Calculated properties

Within WC, YSc₂GaC (space group No. 123) is found to have a density of states within about 0.2 eV of the Fermi level of 0.263 states/eV per atom. Ti2CuAl5 (space group Cmmm) was studied in optB88-vdW, where its density of states within about 0.2 eV of the Fermi level equals 0.343 states/eV per atom. Within BEEF-vdW, Nb₂IrPt₅ (space group No. 139) (-1% uniaxial deformation along [100]) is found to have a density of states within about 0.2 eV of the Fermi level of 1.015 states/eV per atom, an energy relative to the unstrained cell of 1.541 meV/atom and a uniaxial stress, positive in tension of -3.128 GPa. Within AM05, LaY₂NC₂ (space group No. 164) (+2% biaxial strain in (0001), no Poisson relaxation) is found to have a density of states within about 0.2 eV of the Fermi level of 1.050 states/eV per atom, an energy relative to the unstrained cell of 11.27 meV/atom and a mean in-plane stress, positive in tension of 5.244 GPa. Within hybrid DFT (HSE06), NbCuNi₆ (space group No. 65) (ε_biax = -3% in the (001) plane) is found to have a density of states within about 0.2 eV of the Fermi level of 0.373 states/eV per atom, an energy relative to the unstrained cell of 21.49 meV/atom and a mean in-plane stress, positive in tension of -9.841 GPa. Within DFT (LDA), B2 ruthenium aluminide (ε_biax = -1% in the (110) plane) is found to have a density of states within about 0.2 eV of the Fermi level of 0.743 states/eV per atom, a mean Fermi velocity of 5.877 10⁵ m/s, a Drude plasma energy (mean over directions) of 8.082 eV, a resistivity times mean free path, ρλ (mean over directions) of 5.434 10⁻¹⁶ Ω m², an energy relative to the unstrained cell of 3.798 meV/atom and a mean in-plane stress, positive in tension of -4.689 GPa. V₃Fe (space group No. 223) (-2.25% biaxial strain in (001), no Poisson relaxation) was studied in r2SCAN+rVV10, where its density of states within about 0.2 eV of the Fermi level equals 0.717 states/eV per atom, its energy relative to the unstrained cell equals 23.42 meV/atom and its mean in-plane stress, positive in tension equals -14.54 GPa. Ta₄VN₅ (space group No. 187) was studied in DFT (LDA), where its density of states within about 0.2 eV of the Fermi level equals 0.073 states/eV per atom. Within v2-sregTM, trichromium silicide (space group No. 223) (-3.6% biaxial strain in (110), no Poisson relaxation) is found to have a density of states within about 0.2 eV of the Fermi level of 0.614 states/eV per atom. Within optB88-vdW, Cd5Cu (space group P4/mmm) is found to have a density of states within about 0.2 eV of the Fermi level of 0.393 states/eV per atom. Within DFT (PBEsol), CaCu₂Sn₂ (space group No. 12) (-0.5% uniaxial deformation along [001]) is found to have a density of states within about 0.2 eV of the Fermi level of 0.369 states/eV per atom, an energy relative to the unstrained cell of 0.205 meV/atom and a uniaxial stress, positive in tension of -0.521 GPa. Sc2WMo (space group P4mm) was studied in DFT (PBEsol), where its density of states within about 0.2 eV of the Fermi level equals 0.784 states/eV per atom, its mean Fermi velocity equals 3.331 10⁵ m/s, its shear modulus (Hill average) equals 58.41 GPa, its Young's modulus (Hill average) equals 147.4 GPa, its elastic constant C11 equals 256.4 GPa and its elastic constant C12 equals 60.48 GPa.